DFT results

compound, system, functional, remark, initial-state O 1s binding-energy shift (relative to its element's mean in the defect-free film) [eV], initial-state O 1s binding-energy shift (relative to the same atom without the defect) [eV]
a-InGaZnO4 (cooling rate 270 K/ps), "O atom (bonded to 1 In and 2 Ga; 3.03 Å from the defect) at interstitial H (charge +1; as a hydroxyl; nearest metals Zn at 2.4 Å, Zn at 2.6 Å, In at 2.7 Å, Ga at 3.0 Å and In at 3.0 Å)", r²SCAN, "not checked against measurements; a learned potential made the glass; includes a lasting rearrangement of the glass; without the cell's charged background, about 0.2 eV higher per unit of positive charge; with the core hole its sign may differ", 0.34, -0.04